Calculated properties

r2SCAN ΔSCF on r2SCAN+rVV10 geometries gives a surface Rh atom (bonded to 9 Rh, and to C and Ru of the adsorbate; 0.3 Å above the adsorbate-free surface's top heavy atom) beside intact adsorbed RuCp2 on bare Rh(111) (coverage 1.01 per nm²) (remark: its lab check passed, but had no case like this; partly dissociated, with a bond stretched by over 18%; at best metastable, as a reacted form is lower) a Rh 3d5/2 core-level binding energy (CLBE, Fermi-level reference, aligned to one measured peak) of 306.98 eV, a ΔBE(Rh 3d5/2) vs. the substrate peak of -0.24 eV, an initial-state part of BE(Rh 3d5/2) − BE(substrate Rh 3d5/2) of -0.44 eV and a final-state (screening) contribution to the Rh 3d5/2 binding energy shift from the substrate line of 0.20 eV.